First-principles data

orthorhombic TiPt (Pnma) by PET-OMAD-S (machine-learned potential) -> heat of formation -0.95 eV/atom